Simulation summary

Crystal	Space group	System	Theory	Remark	Result
C14 TaCo2	P63/mmc	+1.2% biaxial strain in the (10-10) plane	DFT-PBEsol	-	computed Eg 0.00 eV
InAsS2	C2/m	-	DFT-PBEsol	-	ΔHf -0.34 eV/atom
tetragonal FeCo₂Rh	I4/mmm	-	v2-sregTM	-	net magnetic moment μ 1.73 μB per atom
orthorhombic CaNi₂Pd₂Pb₆	Amm2	-	BLYP	-	computed Eg 0.00 eV
Y2Li2In	P4/mbm	-	PET-OMat-S (machine-learned potential)	-	volume per atom 23.7 Å³ per atom
monoclinic AlGaTeSSe	Pc	[100], [010] shear strain component = +1.12%	DFT-PBEsol	-	computed Eg 1.79 eV
rhombohedral ZnAsP	R3m	-	DFT-PBEsol	-	ΔHf 0.14 eV/atom
ScGeBiTe₄	-	atomically thin sheet	DFT-HSE06	doubtful	valence band maximum below the vacuum level 6.18 eV